LDA predicts that a Cd$_\text{Sb}$ center in paraelectric SbSI (Pnma, orthorhombic) (substituted fraction x = 1/8) (remark: doubtful: it includes the strain energy of another functional's geometry) has an energy of substitution of 0.86 eV.

HSE06 predicts that P substituting for N (next to 1 Al, 2 Ga and 1 Sc) in ScGa2AlN4 (Amm2) (1 in 16) has an energy of substitution of 2.38 eV.

LDA gives In substituting for Zn (next to 3 Se and 1 Te) in Zn3Se2Te (C222) (1 in 12) (remark: doubtful: it includes the strain energy of another functional's geometry) an energy of substitution of 1.25 eV.

PBEsol predicts that a Zr$_\text{Ti}$ center (13-fold site) in Ti$_{4}$Rh$_{3}$Co (P4/mmm, tetragonal) (substituted fraction x = 1/16) has an energy of substitution of 0.36 eV.

MACE-MPA-0 (machine-learned potential) predicts that Be substituting for Ge in thortveitite-type Sc2Ge2O7 (C2/m) (1 in 6) has an energy of substitution of 1.85 eV.

AM05 predicts that a Lu$_\text{Zr}$ center in Ti$_{2}$ZrMoC$_{4}$ (R3m, rhombohedral) (substituted fraction x = 1/4) (remark: doubtful: it includes the strain energy of another functional's geometry) has an energy of substitution of 0.94 eV.

PBEsol predicts that a P$_\text{N}$ center in Ba$_{3}$ZnN$_{2}$O (P4/mmm, tetragonal) (substituted fraction x = 1/8) has an energy of substitution of -0.20 eV.

r²SCAN gives Mg substituting for Ag in WPt6Ag (P4/mmm) (1 in 4) an energy of substitution of -2.33 eV.

PBEsol gives Ir substituting for Pt in L12 PtNi3 (Pm-3m) (1 in 8) an energy of substitution of 0.42 eV.

HSE06 gives Nb substituting for Mo (next to 4 Mo, 2 Ta and 2 W) in Ta2W3Mo3 (Pmm2) (1 in 12) an energy of substitution of -0.05 eV.

LDA gives a P$_\text{S}$ center (site 2 of 6) in Cd$_{2}$HgS$_{3}$ (Cm, monoclinic) (substituted fraction x = 1/18) (remark: doubtful: it includes the strain energy of another functional's geometry) an energy of substitution of 2.30 eV.

HSE06 predicts that an As$_\text{Ga}$ center in hexagonal InGaO$_{3}$ (substituted fraction x = 1/6) has an energy of substitution of 3.93 eV.

MACE-MPA-0 (machine-learned potential) predicts that a S$_\text{Se}$ center (2-fold site) in Ga$_{5}$P$_{3}$Se$_{3}$ (Pm, monoclinic) (substituted fraction x = 1/9) has an energy of substitution of -0.02 eV.

HSE06 predicts that a Ni$_\text{Pt}$ center in Nb$_{2}$Mn$_{3}$Pt (R$\bar{3}$m, rhombohedral) (substituted fraction x = 1/4) has an energy of substitution of 0.89 eV.

HSE06 gives Sc substituting for Ir in B2 IrAl (Pm-3m) (1 in 16) an energy of substitution of 2.44 eV.

vdW-DF2 gives Cu substituting for Sn in L12 Pt3Sn (Pm-3m) (1 in 8) an energy of substitution of 0.63 eV.